glassy InGaZnO$_4$, In atom (neighbours O at 2.08, 2.14, 2.21 and 2.30 Å; H at 1.73 Å; nearest metal Zn at 3.23 Å; 1.73 Å from the defect) at interstitial H (charge -1; as H on metal; nearest metals In at 1.7 Å, Ga at 1.9 Å, Ga at 2.9 Å, In at 3.4 Å and In at 3.5 Å)
functional: LAK on r²SCAN geometries
remark: such values missed their lab check, which had only other elements; a learned potential made the glass; usually not the lowest form at this charge
quadrupole coupling C_Q of ¹¹⁵In: -415 MHz
field-gradient asymmetry η: 0.23